Computed values

Crystal, Symmetry, Method, Ga-site V_zz [×10²¹ V/m²], EFG asymmetry (Ga), Absolute value of the nuclear quadrupole coupling constant of gallium [MHz], Highest nuclear quadrupole resonance frequency of gallium [MHz]
GaHoPt, Pnma, r2SCAN meta-GGA, 8.53, 0.13, 35.3, 17.7